First-principles data

hybrid DFT (HSE06) predicts that free-standing 2H-WS₂ monolayer with an adsorbed Hf atom has a ground-state charge for electron chemical potential at midgap of 1 e, a highest stable charge state of 1 e and a lowest thermodynamically stable charge state of 0.00 e. r²SCAN+rVV10 predicts that free-standing 2H-MoS₂ monolayer with an adsorbed Pd atom has a ground-state charge for electron chemical potential at midgap of 0.00 e. hybrid DFT (HSE06) gives NH2 on Se's site in free-standing monolayer 2H-WSe2 (remark: a charge is only barely stable) a ground-state charge for electron chemical potential at midgap of 1 e, a highest stable charge state of 1 e and a lowest thermodynamically stable charge state of -1 e.